Calculated properties

- Ba3SrNb2O9 in P-3m1, Re substituting for Nb, 25% Re: PBEsol cell spin magnetic moment 2 μB
- ordered GaP0.5As0.5 in Pm, #6, substitutional tin impurity at the phosphorus site (site 1 of 4), 1 in every 8 substituted: rev-vdW-DF2 (remark: doubtful) cell spin magnetic moment 0.012 μB, maximum local spin moment 0.003 μB
- ordered Ga0.625Al0.375P in Cm, #8, neutral phosphorus vacancy (site 5 of 8), calculated in a cell of 32 atoms: HSE06 (remark: doubtful) cell spin magnetic moment 0.000 μB, maximum local spin moment 0.000 μB
- In7N2P3As2 in Cm, Sn substituting for As (site 1 of 2), 25% Sn: r²SCAN (remark: doubtful) cell spin magnetic moment 0.333 μB, maximum local spin moment 0.095 μB
- Cs2RbK2CuSb2 in R-3m, #166, neutral copper vacancy, calculated in a cell of 32 atoms: r²SCAN cell spin magnetic moment 0.998 μB, maximum local spin moment 0.152 μB
- InGaAl4As6 in P3m1, neutral Al-on-As antisite (site 2 of 6), 48-atom cell: PBEsol (remark: doubtful) cell spin magnetic moment 0.108 μB, maximum local spin moment 0.014 μB
- Ba2Ag2Se3 in P-1, #2, neutral silver on the selenium site (4-fold site), calculated in a cell of 28 atoms: PBEsol (remark: doubtful: the moment doesn't fit the electron count, so bands are partly filled on this k-mesh) cell spin magnetic moment 0.667 μB, maximum local spin moment 0.046 μB
- GdCu4In in F-43m, #216, substitutional calcium impurity at the gadolinium site, 1 in every 4 substituted: HSE12s (remark: doubtful) cell spin magnetic moment 21.5 μB, maximum local spin moment 6.948 μB
- magnesium aluminum oxide (MgAl2O4) in I41/amd, #141, substitutional arsenic impurity at the magnesium site, 1 in every 4 substituted: PBEsol+SOC cell spin magnetic moment 0.999 μB, maximum local spin moment 0.385 μB, largest orbital moment magnitude on any atom 0.018 μB
- NaSrLaBr6 in P3, #143, neutral native lanthanum interstitial, calculated in a cell of 27 atoms: PBEsol cell spin magnetic moment 3 μB, maximum local spin moment 0.654 μB
- Ca2ZnN2 in I4/mmm, Cu substituting for Zn, 1 in 5: PBE0 (remark: doubtful: a missing or small moment may come from starting with too little spin, or none) cell spin magnetic moment 0.000 μB, maximum local spin moment 0.000 μB
- CrBO4 in I-4, #82, neutral native boron interstitial, calculated in a cell of 30 atoms: PBEsol cell spin magnetic moment 8 μB, maximum local spin moment 2.745 μB
- ordered Sc0.5Al0.5N in R3m, #160, neutral nitrogen vacancy (next to 3 Al and 1 Sc), calculated in a cell of 32 atoms: r²SCAN (remark: doubtful: the moment doesn't fit the electron count, so bands are partly filled on this k-mesh) cell spin magnetic moment 0.625 μB, maximum local spin moment 0.065 μB
- Mn2CoO6, Fe substituting for Mn in a sheet, 16.7% Fe: HSE06 (remark: not the ground state) cell spin magnetic moment 19.99 μB, maximum local spin moment 3.033 μB
- CoTeI, neutral cobalt vacancy in a sheet, calculated in a cell of 36 atoms: PBEsol cell spin magnetic moment 0.996 μB, maximum local spin moment 0.151 μB
- Cu2HgSiS4 in Pmn21, #31, substitutional arsenic impurity at the mercury site, 1 in every 4 substituted: r²SCAN cell spin magnetic moment 1 μB, maximum local spin moment 0.348 μB
- RaMnTeO6 in P312, #149, neutral argon interstitial defect, calculated in a cell of 27 atoms: PBEsol cell spin magnetic moment 9 μB, maximum local spin moment 2.465 μB
- RbCrC2O6 in R-3, #148, neutral native carbon interstitial, calculated in a cell of 40 atoms: PBEsol cell spin magnetic moment 12 μB, maximum local spin moment 2.508 μB
- ordered Mg0.75Cd0.125Zn0.125S in P4/mmm, #123, substitutional arsenic impurity at the sulfur site (next to 6 Mg), 1 in every 16 substituted: vdW-DF2 (remark: doubtful) cell spin magnetic moment 0.332 μB, maximum local spin moment 0.095 μB
- Cs2LiAlCl6 in Fm-3m, Pb substituting for Al, 1 in 4: PBEsol cell spin magnetic moment 0.982 μB, maximum local spin moment 0.201 μB
- orthorhombic copper metagermanate, substitutional nickel impurity at the germanium site, 1 in every 6 substituted: r2SCAN+rVV10 (remark: not the ground state; doubtful) cell spin magnetic moment 2 μB, maximum local spin moment 1.834 μB
- ordered In0.5Al0.5Cl3, substitutional sulfur impurity at the chlorine site in a sheet, 1 in every 24 substituted: BLYP cell spin magnetic moment 1 μB, maximum local spin moment 0.882 μB
- RbLiO in Pnma, #62, substitutional arsenic impurity at the oxygen site, 1 in every 8 substituted: rVV10 cell spin magnetic moment 0.999 μB, maximum local spin moment 0.295 μB
- SiC in P3m1, Re substituting for Si (site 1 of 5), 1 in 20: LDA (remark: doubtful) cell spin magnetic moment 0.000 μB, maximum local spin moment 0.000 μB